Calculated properties

With DFT (r2SCAN), we obtain for Nb4Ir3Pt [P2/m] (at 5 GPa) a lattice constant a of 4.827 Å, a lattice constant b of 2.827 Å, a lattice constant c of 9.342 Å, a density of 15.18 g/cm³, a mean distance to the nearest neighbour of 2.778 Å and a shortest distance from Pt to its first shell of neighbours of 2.797 Å.